Calculated properties

Q: What does r2SCAN give for Ba3AgAu3 (space group Imm2)?
A: The colour CIELAB (L*) is 75, the colour CIELAB (a*) is -2, the colour CIELAB (b*) is 5 and the colour CIELAB (C*) is 6.

Q: What does r2SCAN give for Au2Sb (space group Cmcm)?
A: The elastic constant (C11) is 104 GPa, the elastic constant (C12) is 102 GPa, the elastic constant (C13) is 88.9 GPa, the elastic constant (C22) is 124 GPa, the elastic constant (C23) is 90.5 GPa and the elastic constant (C33) is 191 GPa.

Q: What does r2SCAN give for Cu3IrSc4 (space group P4/mmm)?
A: The interband ε2 (3 eV) is 7.7 and the interband ε2 (5 eV) is 10.

Q: What does r2SCAN give for AsCaPt5 (space group P4/mmm)?
A: The resistivity times mean free path along worst axis is 22.6 ×10⁻¹⁶ Ω m².

Task: estimate the r2SCAN result for CdO4Rb2Si (space group C2221).
Answer: nearest neighbours (Si–O) 1.63 Å, nearest neighbours (Cd–O) 2.17 Å and nearest neighbours (Rb–O) 2.82 Å

Q: What does r2SCAN+U give for O7Pu2Ti2 (space group C2/m)?
A: The electrons per atom (filled shells, O 2p) is 4.8 and the band centre from the valence band top (filled shells, O 2p) is -4.24 eV.

Task: estimate the HSE06 result for K2Nb5O15Y (space group Cmmm).
Answer: calculated least direct gap 3.83 eV and calculated band gap with spin-orbit coupling 3.09 eV

Q: What does r2SCAN+rVV10 give for C14H20Cl2N4O4 (space group P-1)?
A: The elastic constant (C44) is 9.2 GPa, the elastic constant (C55) is 2.8 GPa, the elastic constant (C66) is 11.3 GPa, the elastic constant (C14) is 3.0 GPa, the elastic constant (C15) is -2.1 GPa and the elastic constant (C16) is -7.9 GPa.

Task: estimate the r2SCAN result for AuRh2Ti3 (space group P4/mmm).
Answer: site moments (Rh) 0.04 μB and site moments (Au) 0.05 μB

Q: What does r2SCAN give for MnRhZn (space group Cm)?
A: The log moment slope with log volume is 0.55 and the hydrostatic bulk modulus is 148 GPa.

Task: estimate the r2SCAN+U result for rhodonite (MnSiO3) (space group P-1).
Answer: shear modulus 45.3 GPa, Young's modulus 118 GPa, Poisson ratio 0.31, density 3.74 g/cm³, hydrostatic bulk modulus 101 GPa and universal anisotropy index 0.62
When it is measured, the density is 3.72 g/cm³ (298 K). When MnSiO3 (clinopyroxene P21/c) is measured, the bulk modulus is 102 GPa.

Q: What does r2SCAN give for filled β-Mn-type Mo3NRh2?
A: The field gradient Vzz (Mo) is 3.80 ×10²¹ V/m², the field gradient's asymmetry (Mo) is 0.86, the quadrupole coupling size (Mo) is 2.02 MHz, the highest NQR line (Mo) is 0.547 MHz, the field gradient Vzz (Rh) is 0.46 ×10²¹ V/m² and the field gradient's asymmetry (Rh) is 0.00.